DFT results

- the second transition state in the aqueous cleavage of the Si-N bond of Si(OH)3-NHSiH3 (a cluster model of silicon nitride) by water (helped by H2SO4), 3 further explicit waters, etchant at 1 mol/L, its parts already together, associative path; at this point: Si-N breaks and H transfer: ωB97M-V/SMD//B3LYP-D4 Si(central)–N(leaving) Wiberg index 0.34, q_IAO(central Si) 1.88 e, IAO atomic charge on the departing N atom -0.95 e
- first intermediate in the aqueous cleavage of the Si-N bond of Si(OH)3-NH2 (a cluster model of silicon nitride) by acid hydrolysis with H3O⁺, 3 further explicit waters, etchant at 1 mol/L, associative path; at this point: adduct: ωB97M-V/SMD//B3LYP-D4 Si(central)–N(leaving) Wiberg index 0.46, q_IAO(central Si) 1.88 e, IAO atomic charge on the departing N atom -0.77 e
- the second transition state in the aqueous cleavage of the Si-N bond of SiH2(NH2)-NHSiH3 (a cluster model of hydrogen-rich nitride or polysilazane) by H3PO4, 3 further explicit waters, etchant at 1 mol/L, associative path; at this point: 2 H transfers: ωB97M-V/SMD//B3LYP-D4 Si(central)–N(leaving) Wiberg index 0.67, q_IAO(central Si) 1.24 e, IAO atomic charge on the departing N atom -1.07 e
- the fourth intermediate in the aqueous cleavage of the Si-N bond of Si(NH2)2(OH)-NHSiH3 (a cluster model of silicon nitride) by water (helped by H3PO4), 3 further explicit waters, etchant at 1 mol/L, associative path; at this point: adduct: ωB97M-V/SMD//B3LYP-D4 Si(central)–N(leaving) Wiberg index 0.59, q_IAO(central Si) 1.74 e, IAO atomic charge on the departing N atom -1.12 e
- INT2 on the aqueous-phase pathway for Si–N bond breaking by H3PO4 in the Si(NHSiH3)F2-NHSiH3 cluster model of silicon nitride, 3 further explicit waters, etchant at 1 mol/L, associative path; at this point: adduct: ωB97M-V/SMD//B3LYP-D4 Si(central)–N(leaving) Wiberg index 0.45, q_IAO(central Si) 1.90 e, IAO atomic charge on the departing N atom -0.94 e, bond order (Wiberg) of the new Si–O linkage 0.62
- the first transition state in the aqueous cleavage of the Si-N bond of Si(NHSiH3)2(OH)-NHSiH3 (a cluster model of silicon nitride) by water (helped by ethylenediamine), 3 further explicit waters, etchant at 1 mol/L, associative path; at this point: Si-O forms: ωB97M-V/SMD//B3LYP-D4 Si(central)–N(leaving) Wiberg index 0.77, q_IAO(central Si) 1.76 e, IAO atomic charge on the departing N atom -1.18 e, Wiberg bond index of the forming Si–O bond 0.15
- the fourth intermediate in the aqueous cleavage of the Si-N bond of Si(NH2)2(OH)-NHSiH3 (a cluster model of silicon nitride) by acid hydrolysis with H3O⁺, 3 further explicit waters, etchant at 1 mol/L, associative path; at this point: adduct: ωB97M-V/SMD//B3LYP-D4 Si(central)–N(leaving) Wiberg index 0.43, q_IAO(central Si) 1.78 e, IAO atomic charge on the departing N atom -0.93 e